Task: estimate the r2SCAN result for Be substituting for In at the In-core 60° perfect dislocation in InP (indium(III) phosphide) (space group F4̄3m) (Burgers vector 1/2⟨110⟩, line along ⟨110⟩, glide plane (111), core structure: glide set, with a 5/7 ring and a single period, one defect per 16.7 Å of line).
Answer: distance from Be to its nearest atom (in the bulk, charge -1) 2.26 Å and Löwdin charge of Be (in the bulk, charge -1) 1.37 e